DFT results

- HgMgO2 [R-3m]: r2SCAN+rVV10 V/N 13.1 Å^3/atom
- CuNi3O6 [P-1]: r²SCAN mass per unit volume 5.47 g/cc, energy relative to the most stable decomposition products 27 meV atom⁻¹, E_coh per atom 4.44 eV per atom, D(EF) 0.16 per eV per atom
- antiperovskite AsMg3N [Pm-3m]: r²SCAN mass per unit volume 3.62 g/cc, energy relative to the most stable decomposition products -35 meV atom⁻¹, E_coh per atom 3.45 eV per atom
- Nb3O8V [Cmmm]: r2SCAN+U compression modulus 223 GPa
- AlB6Nb2 (30-32) [P6/mmm]: r²SCAN WF 4.20 eV
- CuPt-ordered GaInP2: r²SCAN calculated energy gap 1.07 eV; vs experiment: band gap = 1.85 eV (CuPt-ordered, 298 K, ordered alloy, smallest gap observed)
- B2Nb3 (201) [P4/mbm]: r²SCAN WF 4.20 eV; vs experiment: B2Nb3 (P4/mbm): work function = 3.37 eV (298 K)
- Fe3Co4Ge2 [P-3m1], (01-13) surface: r²SCAN r2SCAN molecular adsorption energy of H2O -0.46 eV
- CoFe6Si (01-18) [R3m], slab: large: r²SCAN hydrogen adsorption energy calculated with the r²SCAN functional -0.73 eV, nitrogen adsorption energy calculated with the r²SCAN functional -1.29 eV, hydrogen adsorption energy minus nitrogen adsorption energy with the r2SCAN meta-GGA functional 0.56 eV
- AgAs16Ba12Na15 [Cm]: r2SCAN+rVV10 calculated energy gap 0.15 eV
- LaSbSc [I4/mmm]: GGA-PBEsol (remark: the magnetic order is undecided) site magnetic moment (max.) 0.25 Bohr magnetons, saturation magnetic polarisation Js 0.06 T, spin polarization ratio at the Fermi energy (absolute value) 17 %, energy advantage of parallel spin alignment over the best alternative arrangement 0.0 meV per magnetic atom
- CoGa2Ni [Fm-3m]: r²SCAN compression modulus 172 GPa
- delta1-molybdenum mononitride (10-11): r²SCAN surface energy per unit area 1.79 J m⁻²
- BaIn2Pt2 [I4/mmm]: r2SCAN+rVV10 compression modulus 89 GPa
- CaO6PtTe [P312]: r2SCAN (on a learned potential's structures, which DFT didn't relax again where its forces were small, with any size correction from that potential's own relaxations) (remark: here with no correction for the supercell's size) Em (Cu_i, lowest-barrier path) 0.281 eV
- O9Sb2Se3 [P2_1/c]: HSE calculated min. direct gap 4.55 eV, calculated Eg (with SOC) 4.51 eV, mass per unit volume 4.14 g/cc, energy relative to the most stable decomposition products 15 meV atom⁻¹
- B2Mo2Ti (201) [P4/mbm]: r²SCAN WF 4.40 eV
- Pd2Se (111) [Pnma]: the study of adsorption in HSE06+D4 (starting from r2SCAN's structures) energy of adsorption of carbon from D4-corrected HSE06 2.69 eV
- La2MgCrO6 [P-1]: r²SCAN formation energy per atom -3.19 eV per atom
- Ga2O5Sr2 (001) [Pbca]: r2SCAN+rVV10 surface energy per unit area 1.39 J m⁻²
- Ge4Ni6Y (11-26) [R-3m]: r²SCAN surface energy per unit area 1.19 J m⁻²
- Al2Y3Zn3 (010) [Cmcm]: RPBE C adsorption energy (RPBE) 1.64 eV
- AuMo2O8Tm [Pmmn]: HSE (remark: 4f levels left out) calculated energy gap 3.94 eV
- Ba3ZrRu2O9 [P63/mmc]: r²SCAN (remark: the magnetic order is undecided) magnetic moment 0.13 μ_B/atom